Computed values

## ZrAuGa (P63mc), (11-20) face, 4.4 Å film
HSE06 results
computed E_gap: 0.00 eV